DFT results

Task: estimate the DFT-r2SCAN result for WReS3Se in No. 156 (remark: doubtful: it includes the strain energy of another functional's geometry).
Answer: energy of formation -0.53 eV/atom

Q: What does HSE06@PBE give for BaPbLaPO6 in No. 216?
A: The calculated band gap is 4.48 eV.

Q: What does PET-OMat-S (machine-learned potential) give for ScCuSTe in Pmm2 (-3% uniaxial strain along [001], other dimensions held) (remark: without LO-TO splitting)?
A: The top optical phonon is 385 cm-1.

Q: What does revPBE+D3(BJ) give for a 2D sheet of ordered InSe0.5S0.5?
A: The calculated smallest direct gap is 1.925 eV.

Q: What does DFT-PBEsol give for YSc2In3N6 in C2?
A: The density is 6.759 g/cm³, the mean distance to the nearest neighbour is 2.271 Å, the lattice constant a is 5.709 Å, the lattice constant b is 9.771 Å, the lattice constant c is 5.679 Å and the β of the conventional cell is 109.6 °.

Q: What does PW91 give for a 2D sheet of Sn3S2Se4 (remark: doubtful)?
A: The ionization energy is 6.26 eV.

Task: estimate the DFT-PBEsol result for ZrSnGe4Si2O16 in Cm (-2.4% uniaxial strain along [001]).
Answer: volume 9.7 Å³/atom

Task: estimate the DFT-PBE result for InAl2Sb3 in No. 1 (+4.5% uniaxial strain along [001], other dimensions held) (remark: doubtful: it relaxed to a cell whose proportions differ from the given one's by over 8%).
Answer: energy relative to the unstrained cell 15.98 meV/atom and uniaxial stress, positive in tension 3.384 GPa

Q: What does DFT-HSE06 give for PbTe2O5 in P21/c?
A: The calculated band gap is 3.77 eV.

Q: What does PET-OMat-S (machine-learned potential) give for Hf4Tl3 in No. 191 (remark: without LO-TO splitting)?
A: The top optical phonon is 210 cm-1.

Q: What does TPSS give for PtAgCuAl in No. 47 (+0.5% uniaxial strain along [010])?
A: The density of states within about 0.2 eV of the Fermi level is 0.362 states/eV per atom and the mean Fermi velocity is 7.308 10⁵ m/s.

Q: What does SCAN give for TaRuCo2 in No. 123?
A: The density of states within about 0.2 eV of the Fermi level is 0.852 states/eV per atom and the mean Fermi velocity is 3.526 10⁵ m/s.

Task: estimate the DFT-PBE result for GeBiGaSe4 in No. 119.
Answer: volume 25.4 Å³/atom

Q: What does DFT-PBEsol give for NaBaNbBiO6 in F-43m (at 4 GPa)?
A: The volume is 14.2 Å³/atom.

Task: estimate the HSE06@PBE result for BaSeO4 in No. 216.
Answer: calculated band gap 5.23 eV

Task: estimate the DFT-PBE result for rutile-type RuO2 (-1% uniaxial strain along [001]).
Answer: calculated band gap 0.00 eV
In the lab, unstrained RuO2 (rutile, P42/mnm) shows a band gap of 0 eV (metallic, no gap).

Task: estimate the MACE-MPA-0+D3(BJ) (machine-learned potential) result for LaAlH6 in No. 166 (+1% biaxial strain in the (0001) plane, other dimensions held).
Answer: lowest optical phonon at the zone centre (negative if imaginary) -251.5 cm⁻¹

Q: What does r2SCAN+rVV10 give for Ta2NbN3 in No. 174 (+1% biaxial strain in the (10-10) plane, other dimensions held)?
A: The calculated band gap is 0.00 eV.

Q: What does DFT-PBEsol give for wurtzite GaN?
A: The mean electronic relative permittivity is 6.057 and the long-wavelength refractive index (mean over directions) is 2.461.
In experiments on GaN (P63mc), the electronic permittivity is 5.3 and the refractive index is 2.3 (wurtzite, at 1550 nm).

Q: What does PET-OMat-S (machine-learned potential) give for RuCuAl4 in No. 123?
A: The volume is 16.8 Å³/atom.

Q: What does MACE-MPA-0 (machine-learned potential) give for ZrWTe8 in No. 89 (remark: without LO-TO splitting)?
A: The top optical phonon is 176 cm-1.

Q: What does PET-OMat-S (machine-learned potential) give for La2CoCuSb4 in P-4m2?
A: The elastic constant C44 is 22.79 GPa.

Task: estimate the DFT (LDA) result for HSe in No. 92.
Answer: mean electron mass 0.63 m_e

Q: What does rev-vdW-DF2 give for LaNiGa2 in No. 65 (at 9 GPa)?
A: The density of states within about 0.2 eV of the Fermi level is 0.683 states/eV per atom.

Task: estimate the DFT-PBEsol result for a 2D sheet of GaS (on the lattice of GaSe) (remark: without LO-TO splitting).
Answer: top optical phonon 329 cm-1

Task: estimate the PBE+D3(BJ) result for ZnCl2 in P42/nmc.
Answer: lattice constant a 3.675 Å, lattice constant c 10.66 Å, density 3.141 g/cm³ and mean distance to the nearest neighbour 2.288 Å
When it is measured, a = 3.7, c = 10.6 Å (γ) and the density is 3.09 g/cm³ (β, calculated from lattice parameters).

Task: estimate the DFT (LDA) result for PbVCSn in No. 25.
Answer: energy of formation 0.67 eV/atom

Task: estimate the DFT-PBEsol result for CoPtNi2Si4 in No. 6.
Answer: energy of formation -0.66 eV/atom

Q: What does DFT-r2SCAN give for a sheet of NbWS4?
A: The density of states within about 0.2 eV of the Fermi level is 0.391 states/eV per atom.

Task: estimate the PET-OMat-S (machine-learned potential) result for AlC6 in No. 191 (remark: doubtful: it relaxed to a cell whose proportions differ from the given one's by over 8%).
Answer: volume 16.6 Å³/atom

Q: What does DFT-PBEsol give for Pb7S4Se3 in No. 166 (-3% uniaxial strain along [11-20], other dimensions held)?
A: The calculated band gap is 0.00 eV.

Q: What does DFT-PBEsol give for kappa-Co3AlC in Pm-3m (+1.5% shear strain between [110] and [001])?
A: The energy relative to the unstrained cell is 0.691 meV/atom and the shear stress is 1.475 GPa.